MoOCl4* dissociation to MoCl4* + O* on NH/Mo(110) with 5.3 NH species/nm², slab cell with a surface area of 1.12 nm² by r2SCAN+rVV10//rev-vdW-DF2 (remark: the same calculation in rev-vdW-DF2 missed its lab check on clean surfaces' barriers; the layer rearranges into a higher form than its reference, and a lower one may exist; any barrier to entering the layer is left out) -> transition-state energy referenced to the vapour-phase reactant -6.27 eV